Calculated properties

orpiment (As2S3) (P21/c), Bi substituting for As (site 2 of 2), 1 in 16 by r2SCAN+D3(BJ)-ATM (remark: doubtful: it includes the strain energy of another functional's geometry) => energy of substitution -0.30 eV
PbF3(001) surface (Fm-3m, No. 225), 4.5 Å thick film by DFT-PBEsol => theoretical minimum direct energy gap 3.341 eV
La2Rh2Au (P4/mbm, No. 127) by HSEsol+SOC => theoretical energy gap 0.00 eV
Pt5Se2S2 (Pc, No. 7) by r2SCAN+SOC (remark: doubtful: it includes the strain energy of another functional's geometry) => energy relative to the composition-weighted average of Pt5Se4 and Pt5S4 in their P21/c forms 5.869 meV/atom
Au3Al2(10-11) surface (R-3m, No. 166), 10.5 Å thick film by OFR2 => density of states within about 0.2 eV of the Fermi energy 0.374 states/eV per atom
ScSb5Se6Te3 (Cm, No. 8), 2D form, 1 monolayer by TM (remark: doubtful) => electron affinity 3.79 eV
GdCoSi3 (I4mm) by DFT-PBEsol => density of states within about 0.4 eV of the Fermi energy 0.364 states/eV per atom, degree of spin polarisation around E_F -13.23 %, maximum atom-resolved spin moment 6.917 μ_B
SrNiGe2(11-20) surface (R-3m, No. 166), 4.0 Å thick film by DFT-r2SCAN => work function 3.36 eV
Pt2Ni5Ga2 (C2/m), (100) surface, 10.5 Å film by DFT-PBEsol => work function 4.63 eV
ordered Y2Hf0.5Zr0.5As2.5P0.5 (Cm, No. 8) by revTPSS => density of states within about 0.4 eV of the Fermi energy 0.292 states/eV per atom
MgAg8Sn2 (C2/m, No. 12) by DFT-r2SCAN => a 15.40 Å, lattice parameter b 4.144 Å, c-axis lattice parameter 6.647 Å, calculated density 9.124 g/cm³, mean nearest-neighbour (NN) spacing 2.885 Å, interaxial angle β in the conventional cell 105.3 deg
MnRuNiAl (F-43m, No. 216) by DFT-PBEsol => B_0 205 GPa